DFT results

Mn₂TaO₅ [Cmcm]; r2SCAN+U (remark: has imaginary modes); most negative vibrational frequency of the lattice -289 cm-1
SrZr(AsO4)2 [C2/m]; r2SCAN meta-GGA (remark: has imaginary modes); most negative vibrational frequency of the lattice -55 cm-1; phonon cutoff frequency 964 cm-1; highest LO phonon frequency at Γ 951 cm-1
La₂Mo₂O₇ [Pnnm]; r2SCAN+U (remark: has imaginary modes); most negative vibrational frequency of the lattice -37 cm-1; phonon cutoff frequency 866 cm-1; highest LO phonon frequency at Γ 791 cm-1
Ag₄TiSe₄ [I-42m]; r2SCAN+rVV10 (remark: has imaginary modes); most negative vibrational frequency of the lattice -22 cm-1; phonon cutoff frequency 317 cm-1; highest LO phonon frequency at Γ 315 cm-1
brucite-type Mn(OH)₂; r2SCAN+U+rVV10 (remark: has imaginary modes); most negative vibrational frequency of the lattice -62 cm-1; phonon cutoff frequency 3784 cm-1
MnSiON [Pca21]; r2SCAN meta-GGA (remark: has imaginary modes); most negative vibrational frequency of the lattice -167 cm-1
NaCd4P3 [R-3m]; r2SCAN meta-GGA (remark: has imaginary modes); most negative vibrational frequency of the lattice -24 cm-1; phonon cutoff frequency 312 cm-1; highest LO phonon frequency at Γ 303 cm-1
Ba3Ti3O6(BO3)2 [P-62m]; r2SCAN meta-GGA (remark: has imaginary modes); most negative vibrational frequency of the lattice -162 cm-1; phonon cutoff frequency 1376 cm-1; highest LO phonon frequency at Γ 1375 cm-1
K3NaFeCl6 [C2/c]; r2SCAN+U+rVV10 (remark: has imaginary modes); most negative vibrational frequency of the lattice -48 cm-1; phonon cutoff frequency 263 cm-1; highest LO phonon frequency at Γ 263 cm-1
beta-Cu₂As₂O₇; r2SCAN meta-GGA (remark: has imaginary modes); most negative vibrational frequency of the lattice -90 cm-1; phonon cutoff frequency 1020 cm-1; highest LO phonon frequency at Γ 1020 cm-1
Tl3Cd2I7 [Pbam]; r2SCAN+rVV10 (remark: has imaginary modes); most negative vibrational frequency of the lattice -27 cm-1; phonon cutoff frequency 170 cm-1; highest LO phonon frequency at Γ 170 cm-1
Ba₅Y₂Al₂ZrO₁₃ [P6₃/mmc]; r2SCAN meta-GGA (remark: has imaginary modes); most negative vibrational frequency of the lattice -117 cm-1; phonon cutoff frequency 1019 cm-1
LiSbF₄ [P2₁3]; r2SCAN meta-GGA (remark: has imaginary modes); most negative vibrational frequency of the lattice -17 cm-1; phonon cutoff frequency 646 cm-1; highest LO phonon frequency at Γ 646 cm-1
Tl₂FeF₅ [P4/mmm]; r2SCAN+U (remark: has imaginary modes); most negative vibrational frequency of the lattice -46 cm-1; phonon cutoff frequency 565 cm-1; highest LO phonon frequency at Γ 531 cm-1
Ba7Bi4O [C2/m]; r2SCAN+rVV10 (remark: has imaginary modes); most negative vibrational frequency of the lattice -119 cm-1; phonon cutoff frequency 428 cm-1; highest LO phonon frequency at Γ 428 cm-1
Ruddlesden-Popper BaLa₂Fe₂O₇; r2SCAN+U (remark: has imaginary modes); most negative vibrational frequency of the lattice -67 cm-1; phonon cutoff frequency 692 cm-1; highest LO phonon frequency at Γ 630 cm-1
TbH3 [P-3c1]; r2SCAN meta-GGA (remark: has imaginary modes); most negative vibrational frequency of the lattice -194 cm-1
TiCoGe [P-62m]; r2SCAN meta-GGA (remark: has imaginary modes); most negative vibrational frequency of the lattice -24 cm-1; phonon cutoff frequency 333 cm-1
Ba₂PrSbO₆ [Fm-3m]; r2SCAN meta-GGA (remark: has imaginary modes); most negative vibrational frequency of the lattice -106 cm-1; phonon cutoff frequency 763 cm-1
SrBi4S7 [Cm]; r2SCAN+rVV10 (remark: has imaginary modes); most negative vibrational frequency of the lattice -14 cm-1; phonon cutoff frequency 297 cm-1; highest LO phonon frequency at Γ 297 cm-1
BaSrNi₂O₆ [P-6m2]; r2SCAN+U (remark: has imaginary modes); most negative vibrational frequency of the lattice -47 cm-1; phonon cutoff frequency 677 cm-1; highest LO phonon frequency at Γ 675 cm-1
Sr₂BiZrO₆ [P2₁/c]; r2SCAN meta-GGA (remark: has imaginary modes); most negative vibrational frequency of the lattice -433 cm-1
CaAgPO₄ [Cmcm]; r2SCAN meta-GGA (remark: has imaginary modes); most negative vibrational frequency of the lattice -23 cm-1; phonon cutoff frequency 1116 cm-1; highest LO phonon frequency at Γ 1116 cm-1
Mo₃Se₄S₂ [P3m1]; r2SCAN+rVV10 (remark: has imaginary modes); most negative vibrational frequency of the lattice -11 cm-1; phonon cutoff frequency 458 cm-1; highest LO phonon frequency at Γ 458 cm-1
Ca₃Zr₃WN₈ [R-3m]; r2SCAN meta-GGA (remark: has imaginary modes); most negative vibrational frequency of the lattice -158 cm-1; phonon cutoff frequency 699 cm-1
GdScO₃ [Imma]; r2SCAN meta-GGA (remark: has imaginary modes); most negative vibrational frequency of the lattice -123 cm-1; phonon cutoff frequency 713 cm-1
SrBi₂F₈ [C2/m]; r2SCAN meta-GGA (remark: has imaginary modes); most negative vibrational frequency of the lattice -64 cm-1; phonon cutoff frequency 467 cm-1; highest LO phonon frequency at Γ 444 cm-1
Pr₃TaO₇ [Cmcm]; r2SCAN meta-GGA (remark: has imaginary modes); most negative vibrational frequency of the lattice -73 cm-1; phonon cutoff frequency 857 cm-1
BiTiTaO₆ [P-31c]; r2SCAN meta-GGA (remark: has imaginary modes); most negative vibrational frequency of the lattice -16 cm-1; phonon cutoff frequency 758 cm-1
MnZrTaO₆ [P4₂nm]; r2SCAN+U (remark: has imaginary modes); most negative vibrational frequency of the lattice -124 cm-1; phonon cutoff frequency 807 cm-1
chiolite-type Na₅Fe₃F₁₄ [P4/mnc]; r2SCAN+U (remark: has imaginary modes); most negative vibrational frequency of the lattice -64 cm-1; phonon cutoff frequency 617 cm-1; highest LO phonon frequency at Γ 610 cm-1
Cd5(BO3)3Cl [Cm]; r2SCAN meta-GGA (remark: has imaginary modes); most negative vibrational frequency of the lattice -40 cm-1; phonon cutoff frequency 1345 cm-1; highest LO phonon frequency at Γ 1339 cm-1